formula, symmetry, method, theoretical absorption onset energy minus bandgap [eV], optical absorption edge at 10 μm⁻¹ (direct transitions only) [eV], 589 nm absorption coefficient due to k-conserving transitions [per μm], ideal PCE at 0.5 μm absorber thickness (direct transitions only) [%]
Rb3PbCr2Cl9 (rubidium lead chromium chloride), "C2, No. 5", r²SCAN+U+rVV10 shifted to the HSE06 gap, 0.10, 2.86, 0.00, 11.2